Simulation summary

Q: What does r2SCAN ΔSCF on r2SCAN+rVV10 geometries give for a surface O atom (bonded to 2 Hf, and to Hf of the adsorbate; level with the adsorbate-free surface's top heavy atom; one of 2 alike) beside intact adsorbed Hf(NMe2)4 on bare monoclinic HfO2(001) (coverage 0.95 per nm²) (remark: its lab check passed, but had no case like this; the surface is metastable, as it has a lower form; partly dissociated, with a bond stretched by over 18%; includes a rearrangement of the slab)?
A: The O 1s core ionization energy (relative to the vacuum level of the surface with no adsorbate, calibrated using one experimental peak) is 535.61 eV, the O 1s core-level shift with respect to the substrate line is -0.43 eV, the initial-state contribution to the substrate-referenced oxygen 1s binding-energy shift is -0.42 eV and the final-state (screening) contribution to the O 1s binding energy shift from the substrate line is -0.01 eV.